DFT (PBEsol) predicts that BaSrF4 [R-3m] has an arithmetic mean of the Voigt and Reuss shear moduli of 30.14 GPa, an isotropic Young's modulus in the Voigt–Reuss–Hill (VRH) scheme of 79.07 GPa, an elastic constant C11 of 107.9 GPa, an elastic constant C12 of 52.05 GPa and an elastic constant C13 of 50.19 GPa.